a shorted capacitor of tetragonal (P4mm) BaTiO3 (001) between Pt(001) electrodes, 25 cation planes thick, ending in BaO, fcc Pt strained to fit the film, abrupt single-domain model, planes counted from the interface that the polarization points away from; r2SCAN+rVV10 (remark: not checked against measurements); mean cation Bader charge q_Bader in cation plane 13: 1.56 e; mean cation Bader charge q_Bader in cation plane 14: 2.28 e; mean cation Bader charge q_Bader in cation plane 15: 1.56 e; mean cation Bader charge q_Bader in cation plane 16: 2.28 e; mean cation Bader charge q_Bader in cation plane 17: 1.56 e; mean cation Bader charge q_Bader in cation plane 18: 2.28 e
amorphous In-Ga oxide (In:Ga = 1:1), O atom (bonded to 2 In and 1 Ga; to 2 In and 2 Ga without the defect; 1.69 Å from the defect) at an O vacancy (charge +2; the missing O was bonded to 2 In and 1 Ga; nearest metals In at 1.9 Å, In at 2.3 Å, Ga at 2.6 Å, Ga at 3.1 Å and In at 3.2 Å); r2SCAN meta-GGA (remark: not checked against measurements; a learned potential made the glass; without the cell's charged background, about 0.2 eV higher per unit of positive charge; with the core hole its sign may differ); O 1s binding energy shift in the initial-state approximation, relative to the O mean in the pristine film: -0.02 eV; O 1s binding energy shift in the initial-state approximation, relative to the same atom without the defect: 0.03 eV
free-standing (010) slab of nonpolar orthorhombic (Pbcn) Hf0.5Zr0.5O2 with 6 cation layers, Miller indices referred to a 4.9 × 5.7 × 5.2 Å cell, alternating Hf and Zr planes, clean surface; LDA on r2SCAN+rVV10 geometries (remark: not checked against measurements; it may have no barrier to the lower form; only metastable); γ_surf (mean of both faces): 1.53 J m⁻²; relative energy ΔE referenced to monoclinic P21/c bulk: 603.7 meV per cation; absolute electrostatic potential energy difference between the vacuum regions on either side of the slab: 0.28 eV
bare (0001)-oriented slab of hexagonal La2O3, B atom (in B2H6; bonded to 3 H, and to O of the surface) of reacted B2H6 (rearranged), at a coverage of 0.83/nm²; r2SCAN+rVV10 (remark: other products may be lower); min. B-H bond distance: 1.23 Å; longest B–H bond length: 1.34 Å; boron–oxygen bond distance to the surface: 1.43 Å; Δz above the uppermost heavy atom of the adsorbate-free surface: 1.5 Å
H_i at the SiO2/GaN interface for both polarities of GaN, depth 1.8 Å in a-SiO2 from interface 1 (Ga-face GaN (0001) against SiO2), coordinated by 1 O at q = +1, by 1 Si at q = -1, E_F = E_VBM(GaN), H2-molecule reference; r2SCAN meta-GGA (remark: one site in one model; includes a wider rearrangement of the stack; the H stays a proton, with its electrons on the stack's own atoms; not checked against measurements); ΔH_f (q = 0): 1.52 eV
a parallel bilayer of GaS sliding from AbbA BccB to AbbA CaaC stacking, under a vertical pressure of 4 GPa, sites lettered from the bottom, anions in capitals; rev-vdW-DF2 (remark: the same calculation in r2SCAN+rVV10 missed its lab check); shear domain wall width (Frenkel-Kontorova model): 2.39 nm
CH3 adsorbed on Rh(211) precovered with 7.5 CH3 per nm², 1.07 nm² cell; r2SCAN+rVV10//rev-vdW-DF2 (remark: the same calculation in rev-vdW-DF2 missed its lab check on clean surfaces; the slab's lower magnetic state isn't used); adsorbate binding energy (negative = attractive): -1.25 eV; change in adsorbate binding energy from the clean surface (positive = weakened, negative = strengthened): 1.15 eV
α-quartz GeO2 (P3121), interstitial Ar; DD-RSH-CAM (remark: the carriers may be the host's own; a lower state may be missing; the guest may have taken a host atom's site; the host's gap may be too wide; this method missed its lab check); (2+/0) level relative to the valence band maximum: 2.71 eV; (2+/0) level's depth below the conduction band minimum: 5.67 eV
single-layer ZrSe2 stacked on polar single-layer Al2Se3 with the α-In2Se3 structure, 1×1 overlayer on a 1×1 polar layer strained to match it, going from the state polarized away from ZrSe2 to the state polarized toward it; HSE06-D3(BJ) on r2SCAN+rVV10 geometries (remark: not checked against measurements); energy change ΔE: 0.95 meV/Å^2; change in the vacuum-to-vacuum electrostatic potential difference, Δ(φ_above − φ_below): 3.815 V
o-HfO2 (Pca2_1), complex of hydrogen in an interstitial position and yttrium replacing hafnium (H(i)–Y(Hf)), charge +1, spin 1/2, about C1 symmetry, nucleus: Hf with 7 O at 2.09 to 2.25 Å, 2.1 Å from the atom with the most spin; r2SCAN on HSE06 geometries (remark: the electron may be partly the host's own); local spin population from Voronoi analysis: -0.011 electrons
SiH3 adsorbed on Mo(321) precovered with 3.0 (CH3)3CN per nm², 1.67 nm² cell; rev-vdW-DF2 (remark: the layer has a lower arrangement that the search missed; the search may have missed a lower arrangement of the layer); shortest adsorbate-to-substrate Si–Mo bond distance: 2.50 Å; shortest adsorbate-to-substrate H–Mo bond distance: 1.83 Å; max. Si-H bond length (adsorbate): 1.75 Å
gaseous InCl2(NEtMe), name: dichloro(ethylmethylamido)indium; G0W0@ωB97X-D3(BJ)//ωB97X-D3(BJ) (remark: not checked against measurements); vertical ionization energy from occupied level 20 (counted from the HOMO, degenerate levels as one): 25.5 eV; vertical ionization energy from occupied level 21 (counted from the HOMO, degenerate levels as one): 25.8 eV; vertical ionization energy from occupied level 22 (counted from the HOMO, degenerate levels as one): 25.9 eV; vertical ionization energy from occupied level 23 (counted from the HOMO, degenerate levels as one): 28.0 eV
a-SiO2 surface at a coverage of 4.1 F nm⁻², etch step (*O)2SiF2 + HF(g) + NH3(g) → (*O)SiF3 + *OH + NH3(g) (HF breaking the Si-O back bond, with NH3 as the proton's relay; once the site has reacted with 1 HF), attack on the 1.60 Å bond of the Si with pre-reaction bonds to F (1.56, 1.57 Å) and O (1.60, 1.60 Å), in a cell of 1.45 nm²; HSE06-D3(BJ)//r2SCAN+rVV10 (remark: r2SCAN+rVV10 missed its lab check on barriers; one patch of a glass that a learned potential made; one site of one small amorphous model; the surface is metastable, as it has a lower form); activation energy relative to an intermediate: 0.29 eV; energy of the transition state with respect to the infinitely separated reactants: -0.94 eV; back-reaction barrier from an intermediate: 0.46 eV; overall activation energy (maximum energy rise from any state to any later state, desorption included): 0.80 eV
metal–ferroelectric–metal stack (P4mm PbZr0.5Ti0.5O3 (001) film, RhAl (001) electrodes with Rh termination, short-circuited), 16 cation planes thick, ending in (Zr,Ti)O2 below and PbO above, ordered alloy, CsCl-type RhAl strained to fit the film, abrupt single-domain model, polarized away from the top interface, planes counted from the interface that the polarization points away from; r2SCAN+rVV10 (remark: not checked against measurements; the electrode is strained by up to 5.2%); out-of-plane polar cation–anion displacement δ_z in cation plane 13: 0.39 Å; out-of-plane polar cation–anion displacement δ_z in cation plane 14: 0.30 Å; out-of-plane polar cation–anion displacement δ_z in cation plane 15: 0.36 Å; out-of-plane polar cation–anion displacement δ_z in cation plane 16: 0.31 Å
hexagonal TiB2 (P6/mmm), vanadium diffusion by exchange with a vacancy, on the Ti sublattice, in a pair with one Ti vacancy; r2SCAN meta-GGA; Bader atomic charge of vanadium in the transition-state configuration: 1.21 e; local magnetic moment on V in the transition state: 1.13 Bohr magnetons; relaxation volume at the saddle point: 3.3 Å³; minimum V-B distance at the transition state: 2.05 Å; minimum V-Ti distance at the transition state: 2.66 Å
the reaction CH3C* → CH2C* + H* on Al/Cu-terminated η2-CuAl(001) (axes b < c < a); r2SCAN+rVV10//rev-vdW-DF2 (remark: not checked against measurements); reaction energy with each species adsorbed separately: 0.75 eV
clean β-Ga2O3(010) surface, F atom (in F4Mo; bonded to Mo, and to Ga of the surface; F-Mo 2.15 Å, F-surface Ga 1.87 Å) of reacted MoF6 (split into F4Mo (on Ga and O) and 2 × F (on Ga)), at a coverage of 0.73/nm²; PBEsol ΔSCF on r2SCAN+rVV10 geometries (remark: its lab check passed, but had no case like this; the surface is metastable, as it has a lower form; other products may be lower); F 1s core ionization energy (relative to the vacuum level of the surface with no adsorbate, calibrated using one experimental peak): 691.28 eV
Co substituting for Ti at the coincidence interface of C54 TiSi2(001) with Si-terminated 3C-SiC(111), one solute atom per 0.59 nm², matched at 3:7 surface cells, rotated by 10.7°, SiC strained by 1.6% and 1%, with a the shortest axis and c the longest; r2SCAN meta-GGA (remark: not checked against measurements; an idealized interface, with no sites tried inside the SiC); E_seg at the most stable segregation site, relative to a substitutional site in bulk TiSi2 (negative if bound): -1.56 eV
rock-salt ZrN (Fm-3m), niobium replacing zirconium (NbZr); RPBE (remark: not checked against measurements); relaxation volume: -2.8 Å³; slope of the defect formation energy versus biaxial strain in the (001) plane (tensile positive): 64 meV/%; dE_f/dε (uniaxial stress ∥ [100], tensile ε > 0): 26 meV/%
H-terminated diamond(111), one H per top-layer C atom, etch step (*C)3CH + HF(g) → (*C)2CHF + *CH (HF breaking the C-C back bond), in-plane cell area of 0.88 nm²; r2SCAN+rVV10 (remark: not checked against measurements); E_ads of the reactant (negative if bound): -0.13 eV; E(product) − E(separated reactants): 5.00 eV
SiH2I2 on fluorinated bixbyite Y2O3(111) (3.1 bridging F/nm²), adsorbed as the whole molecule, 0.52 per square nanometre; r2SCAN+rVV10 (remark: at best metastable, as a reacted form is lower in r2SCAN+rVV10); net QTAIM charge of the adsorbate: 0.01 e; adsorbate-induced shift of the vacuum level: 0.77 eV
an extra Na atom in amorphous HfSiO4, charge +1, mean over cells' lowest sites; r2SCAN meta-GGA (remark: a learned potential made the glass); net atomic charge of Na from Bader analysis: 0.91 e; net magnetic moment (spin): 0.0 Bohr magnetons
non-crystalline In-Zn oxide of metal composition In:Zn = 1:2, Zn atom (with a share of the trapped electrons; neighbours O at 1.96, 2.01 and 2.04 Å; nearest metal In at 2.61 Å; 1.57 Å from the defect) at an O vacancy (charge 0; the missing O was bonded to 1 In and 3 Zn; nearest metals Zn at 1.6 Å, In at 1.6 Å, Zn at 2.2 Å, Zn at 2.8 Å and In at 3.3 Å); r2SCAN meta-GGA (remark: such values missed their lab check; a learned potential made the glass; it may ionize in a larger cell); C_Q (e²qQ/h) of ⁶⁷Zn: 12.8 MHz; asymmetry η_Q of the quadrupole coupling tensor: 0.82
P42/nmc tetragonal ZrO2 containing 6.25% strontium and 6.25% tungsten on the metal sites, zero external stress, random alloy modelled by one Zr28Sr2W2O64 SQS; DFT-LDA (remark: the same calculation in r2SCAN+rVV10 missed its lab check); E − E_Pca2_1: -23.7 meV per formula unit